| compound | space group | functional | formation energy [eV per atom] |
|---|---|---|---|
| NaY$_{7}$C$_{4}$ | P-6m2 | r2SCAN | -0.3 |
| La$_{9}$Ir$_{2}$In$_{8}$ | Cmmm | r2SCAN | -0.7 |
| K$_{5}$LiIn$_{2}$NHS$_{5}$ | Cc | r²SCAN+rVV10 | -1.1 |
| ThCo$_{4}$Pb | I-4m2 | r2SCAN | 0.1 |
| HfAuIn | F-43m | r2SCAN | -0.5 |
| NaCd$_{2}$ScHf$_{2}$S$_{8}$ | P222$_{1}$ | r²SCAN+rVV10 | -1.5 |
| ScZr$_{2}$Al | P4/mmm | r2SCAN | -0.3 |
| MoSnSb | P4/mbm | r2SCAN | 0.1 |
| SrAu5 | P6/mmm | r2SCAN | -0.5 |
| BaGa$_{8}$ | I4/mmm | r2SCAN | -0.1 |
| Mg$_{5}$Rh$_{2}$Pd | Immm | r2SCAN | -0.5 |
| BiSb$_{4}$Te$_{2}$ | R-3m | r²SCAN+D4 | -0.1 |
| Sc$_{4}$Zr$_{9}$S$_{24}$ | C2/m | r²SCAN+rVV10 | -1.9 |
| SmAgTiO$_{4}$ | P-42$_{1}$m | r2SCAN | -2.8 |
| Ga$_{8}$BiAs$_{7}$ | F-43m | r²SCAN+rVV10 | -0.3 |
| LiAgAl$_{2}$TiSi$_{3}$O$_{12}$ | P2$_{1}$ | r2SCAN | -2.9 |
| RbSi$_{2}$O$_{3}$(AsO$_{4}$) | P4$_{2}$/m | r²SCAN+rVV10 | -2.4 |
| FeCo$_{2}$BeSi$_{2}$ | Cmmm | r2SCAN | -0.4 |
| Th3UC4 | Cmmm | PBEsol | -0.2 |
| Ra$_{2}$Zr$_{6}$N$_{9}$ | P-1 | r2SCAN | -1.6 |
| Y$_{4}$TaN$_{5}$ | I4 | r²SCAN+rVV10 | -1.9 |
| Ba$_{12}$TiO$_{8}$(O$_{2}$)$_{6}$ | P-4 | r2SCAN | -2.4 |
| AgCu2O4 | P21/c | r2SCAN | -0.4 |
| GaSiCN | P3m1 | r2SCAN | -0.5 |